First-principles data

compound	symmetry	system	method	remark	result
NiBaS3	P63/mmc, No. 194	-	HSE06	doubtful	computed smallest direct gap 0.626 eV
Ti3PbO7	P21/m, No. 11	ε_[010] = -3%, uniaxial	LDA	-	computed smallest direct gap 2.261 eV
ZnK2Rb2P2	R-3m, No. 166	ε_[1-100] = +2.4%, uniaxial	HSE06	-	computed smallest direct gap 1.589 eV; energy relative to the unstrained cell 1.440 meV/atom; uniaxial stress, positive in tension 0.526 GPa
Hf2Ni2GaBi	P-4m2	on the lattice of Hf2Pt2GaBi	CAM-B3LYP	-	computed smallest direct gap 2.243 eV
AlGaIn2As4	I-42m, No. 121	-	r2SCAN+SOC	-	computed smallest direct gap 0.667 eV
AgCuB2S4	I-4, No. 82	-	LDA	-	computed smallest direct gap 1.891 eV
Mg2GeTe4	I-42m	-	evGW0@PBEsol	-	computed smallest direct gap 2.618 eV
C4H4O2	P21	+3% biaxial strain in the (001) plane	evGW@r2SCAN	-	computed smallest direct gap 8.069 eV
ZrCdF6	P-31c, No. 163	biaxially strained by -1% in the (0001) plane	PBEsol	-	computed smallest direct gap 5.885 eV
ZnLaGeI	R-3m, No. 166	biaxially strained by +2.4% in the (0001) plane	r2SCAN+D3(BJ)	-	computed smallest direct gap 0.792 eV
Ba2SiS4	Ama2, No. 40	-	TM	-	computed smallest direct gap 3.256 eV
W3Se2Te4	P-6m2	-	HSE06	-	computed smallest direct gap 0.752 eV
B2F3I3	P-6, No. 174	under 1 GPa	DD-r2SCANH	-	computed smallest direct gap 4.856 eV
Cd7S2Se2Te3	R3m, No. 160	with the lattice vectors of Hg7S2Se2Te3	HSE06	-	computed smallest direct gap 0.859 eV
RbCsH2Cl4	I422, No. 97	under 1 GPa	HSE06	-	computed smallest direct gap 6.817 eV
Mg2PbCl6	P-31m, No. 162	-	WC	-	computed smallest direct gap 4.112 eV